DFT results

DFT (r2SCAN) predicts that a (11-1)-oriented surface of NiP2Si3 (P1) (1.5 Si (out of 2 Si) termination above Si) has a work function Φ of 5.0 eV.